Simulation summary

MgZn2Se3 (Imm2), (010) surface, 12.2 Å film; DFT (PBE); electron affinity: 4.00 eV
WTiO4 (Cmmm), (010) surface, 6.9 Å film; vdW-DF-C09; surface energy: 1.22 J/m²